AuPdTaMg [P4mm] by optB88-vdW -> calculated electronic band gap 0.00 eV
Y4SiPTe2 [Imma] by DFT-LDA -> mean atomic volume 25.0 A^3/atom
SnCl2F [I4/mmm], at 2 GPa by hybrid DFT (HSE06) -> relative volume change -4.885 %
VKSe2 [P6_3/mmc], on the lattice of KNbSe2 by MACE-MPA-0 (machine-learned potential) -> VRH shear modulus G 26.01 GPa, isotropic Young's modulus in the Voigt–Reuss–Hill (VRH) scheme 65.37 GPa, c11 78.83 GPa, c12 29.76 GPa, c13 21.66 GPa, c33 99.49 GPa
Pb2HgZn2Te5 [R3m] by MACE-MPA-0 (machine-learned potential) -> mean atomic volume 37.7 A^3/atom
Au3Mg4Sb [I4/mmm] by BEEF-vdW -> calculated electronic band gap 0.00 eV
Al3Cu3MoNb [Pmm2] by MACE-MPA-0 (machine-learned potential) -> K0 136 GPa
R-phase FeBiO3, +5.4% shear strain between [0001] and [11-20] by hybrid DFT (HSE06) -> mean NN distance 1.988 angstrom, minimum first-shell coordination distance d_min of Bi 2.192 angstrom, maximum first-shell Bi–neighbour separation r_max 2.697 angstrom
ordered Mg0.5Cd0.5TlF3 [P4/mmm], at 3 GPa by SevenNet-0 (machine-learned potential) -> mean atomic volume 15.6 A^3/atom
MnScNS [P4/mmm] by DFT (PBEsol) (remark: without LO-TO splitting) -> ω_max(Γ) 426 cm^-1
AuLa3N3 [P4/mmm], +0.75% uniaxial strain along [100] by hybrid DFT (HSE06) -> density of electronic states g(E) within roughly 0.2 eV on either side of the Fermi level 0.223 states/eV per atom, E(ε) − E(0) 0.498 meV/atom, stress along the uniaxial loading direction (positive for tension) 1.208 GPa
SnBa2Te3 [C2/c], -1.5% biaxial strain in the (001) plane by DFT (PBEsol) -> mean atomic volume 38.4 A^3/atom
PbGe4O9 [C2], +2.4% uniaxial strain along [100] by hybrid DFT (HSE06) -> calculated electronic band gap 5.27 eV
Al4AuSc2Ge2 [I4/mmm] by LAK -> density of electronic states g(E) within roughly 0.2 eV on either side of the Fermi level 0.345 states/eV per atom
Al5InPSb5 [P3m1] by PBEsol0 -> mean atomic volume 28.0 A^3/atom
C18H18Br2N2O2 [P-1], at 1 GPa by r2SCAN+D3(BJ) (remark: without LO-TO splitting) -> ω_max(Γ) 3423 cm^-1
double perovskite InNaCs2Br6 by hybrid DFT (HSE06) -> mean atomic volume 35.6 A^3/atom
SnIn2S5 [P1] by DFT (r2SCAN) -> E_f -0.53 eV per atom
In2Al3As4Sb [I-4m2] by DFT (r2SCAN) -> mean atomic volume 26.3 A^3/atom
PdHf2Si2 [P4/mbm] by PBEsol+DMFT -> long-time d-shell moment in the paramagnet (maximum over sites) 0.012 μB, largest equal-time local magnetic moment of any d shell 0.807 μB, mass enhancement factor 1.007
Sn4VTe10 [P-3m1] by r2SCAN+D3(BJ) (remark: doubtful: it relaxed to a cell whose proportions differ from the given one's by over 8%) -> mean atomic volume 31.1 A^3/atom
Zn2SnCdO4 [P2/m], on the lattice of MgSnZn2O4 by hybrid DFT (HSE06) -> calculated Eg^dir 2.048 eV
pyrite-type GeN2 [Pa-3], -1% biaxial strain in the (001) plane by DFT (r2SCAN) -> mean atomic volume 8.4 A^3/atom
Cr3Ge [Fm-3m], +1% biaxial strain in the (111) plane, other dimensions held by DFT (r2SCAN) -> mean in-plane normal stress in the tension-positive convention 2.649 GPa
ordered Cd0.625Hg0.375S [P3m1], P3m1 order with 12% unlike pairs by Stillinger-Weber (force field) -> relative energy taking the P3m1 atomic ordering with 25% unlike-species pairs as zero -0.001 meV/atom
RuTi2O6 [P312], +1.5% biaxial strain in the (0001) plane, other dimensions held by hybrid DFT (HSE06) -> largest on-site spin moment 1.462 μB
RuB [P-6m2] by WC -> calculated electronic band gap 0.00 eV
GaTa2C [P6_3/mmc], at 15 GPa by HSEsol -> mean atomic volume 13.1 A^3/atom
ZnCaBaP2 [Cmc2_1] by PET-OMat-S (machine-learned potential) -> minimum optical phonon frequency ω_min at the Γ point (imaginary modes negative) 67.17 cm^-1
Pb2Lu2O7 [Fd-3m], on the lattice of Lu2Ru2O7 by DFT (PBEsol) -> median energy of optical excitations 7.599 eV
TiB12 [Fm-3m] by PET-OMat-S (machine-learned potential) -> longitudinal acoustic velocity (polycrystalline average) 12.44 km/s, transverse sound velocity vt of the polycrystalline aggregate 7.901 km/s, Debye temperature from elastic wave velocities 1314 K
CaSrBa2P2O [Cmcm] by hybrid DFT (HSE06) -> E_f -1.72 eV per atom